Simulation summary

Task: estimate the DFT-r2SCAN result for CaFeAuP in P4/nmm.
Answer: net magnetization 0.0 μB per atom

Task: estimate the DFT-r2SCAN result for ordered CoGa0.25Al0.75 in Pmmm.
Answer: net magnetization 0.0 μB per atom

Task: estimate the DFT-r2SCAN result for Sr3RhRu2O9 in P-3m1.
Answer: net magnetization 0.4 μB per atom

Task: estimate the DFT-r2SCAN result for LaMn2GeN in Cmcm.
Answer: net magnetization 0.0 μB per atom

Task: estimate the DFT-r2SCAN result for Cs2BaNp2O7 in I4/mmm.
Answer: net magnetization 0.0 μB per atom

Q: What does r²SCAN+rVV10 give for PbCeCu2Cl8 in P-1?
A: The net magnetization is 0.0 μB per atom.

Q: What does r²SCAN+U give for PaUO4 in P4/mmm?
A: The net magnetization is 0.5 μB per atom.

Task: estimate the DFT-r2SCAN result for Pd3Pt2 in I4/mmm.
Answer: net magnetization 0.4 μB per atom

Q: What does DFT-r2SCAN give for LuCuO3 in Pnma?
A: The net magnetization is 0.0 μB per atom.

Q: What does DFT-r2SCAN give for Pu2Pd2In in P4/mbm?
A: The net magnetization is 0.0 μB per atom.

Task: estimate the DFT-r2SCAN result for Ni2IrPt in R-3m.
Answer: net magnetization 0.0 μB per atom

Q: What does DFT-r2SCAN give for Y2CoIrB2N2 in P-4m2?
A: The net magnetization is 0.0 μB per atom.

Q: What does r²SCAN+rVV10 give for Rb3CeNp2S6 in C2/m?
A: The net magnetization is 0.8 μB per atom.

Task: estimate the DFT-r2SCAN result for ScZrCr4 in I-4m2.
Answer: net magnetization 0.0 μB per atom

Task: estimate the DFT-r2SCAN result for Fr2YbF6 in P-62m.
Answer: net magnetization 0.0 μB per atom

Q: What does r²SCAN+U+rVV10 give for CoFeCl4 in P-42c?
A: The net magnetization is 0.2 μB per atom.

Task: estimate the DFT-r2SCAN result for LiRa2Fe2N3 in C2/c.
Answer: net magnetization 0.0 μB per atom

Q: What does r²SCAN+rVV10 give for Rb3CuMg2Br9 in C2/m?
A: The net magnetization is 0.0 μB per atom.

Task: estimate the DFT-r2SCAN result for Ti3WGa2 in P4/mmm.
Answer: net magnetization 0.1 μB per atom

Q: What does r²SCAN+rVV10 give for Rb2SrPaTe4 in P2/m?
A: The net magnetization is 0.0 μB per atom.

Q: What does r²SCAN+U+rVV10 give for CsMn2PuCl8 in R-3?
A: The net magnetization is 0.0 μB per atom.

Task: estimate the DFT-r2SCAN result for CoPd2Pt9 in P4/mmm.
Answer: net magnetization 0.0 μB per atom

Q: What does r²SCAN+rVV10 give for FeC6H2O4N2·2H2O in P-1?
A: The net magnetization is 0.0 μB per atom.

Q: What does r²SCAN+U give for NaLa2NpO6 in P21/c?
A: The net magnetization is 0.2 μB per atom.

Q: What does DFT-r2SCAN give for Ba3GdRu2O9 in P63/mmc?
A: The net magnetization is 0.0 μB per atom.

Q: What does DFT-r2SCAN give for NiPd5 in Cmmm?
A: The net magnetization is 0.5 μB per atom.

Task: estimate the DFT-r2SCAN result for Ce2ONSe in P3m1.
Answer: net magnetization 0.2 μB per atom

Q: What does r²SCAN+rVV10 give for K2TcBr4Cl2 in C2/m?
A: The net magnetization is 0.0 μB per atom.

Task: estimate the DFT-r2SCAN result for PdPt4Au in P4/mmm.
Answer: net magnetization 0.2 μB per atom

Q: What does DFT-r2SCAN give for CrNi3Pd in P-1?
A: The net magnetization is 0.3 μB per atom.

Task: estimate the r²SCAN+U result for Tl2Np2O7 in C2/m.
Answer: net magnetization 0.0 μB per atom

Q: What does r²SCAN+rVV10 give for LaScTe2 in R3m?
A: The net magnetization is 0.0 μB per atom.